Computed values

At the HSE06 level, Sr2YBiO6 (R-3) shows a calculated band gap of 3.97 eV.
According to r2SCAN, Mg5NiAg2 (Pbam) has a Re εr at 633 nm wavelength of -21 and an imaginary permittivity ε″ at 633 nm of 18.
According to r2SCAN, Sc2CoNiIn4 (Amm2) has an average Bader volume per Sc atom of 12.7 Å^3, an average Bader volume per Co atom of 17.8 Å^3, an average Bader volume per Ni atom of 17.7 Å^3 and an average Bader volume per In atom of 22.8 Å^3.
At the HSE06 level, Li6Mn5O10 (Cm) shows a calculated direct band gap of 2.31 eV.
According to r2SCAN, La6Pt13Al4 (Im-3m) has an orbital-resolved DOS at EF for La 5d (eV⁻¹ per La atom) of 0.62, an orbital-resolved DOS at EF for La 4f (eV⁻¹ per La atom) of 0.056, an orbital-resolved DOS at EF for Pt 5d (eV⁻¹ per Pt atom) of 0.13 and an orbital-resolved DOS at EF for Al 3p (eV⁻¹ per Al atom) of 0.27.
At the r2SCAN level, Ti5Mn4Ga (P4/mmm) shows a formation energy per atom of -0.22 eV per atom.
At the r2SCAN+rVV10 level, C9H13ClN2O2 (P-1) shows a density-of-states mass of conduction electrons of 11 m_0, an effective conduction band density of states (300 K) of 9.8e+20 per cm³, an energy distance from the lowest conduction band to the next of 0.03 eV, an effective mass of a hole (m*h) of 15 m_0, a m*_DOS,h of 11 m_0 and an effective density of states for holes at T = 300 K of 9e+20 per cm³.
At the r2SCAN level, Sr2MnPd3Sb4 (P-4m2) shows a modulus of the Mn atomic spin moment with SO coupling of 4.09 μB.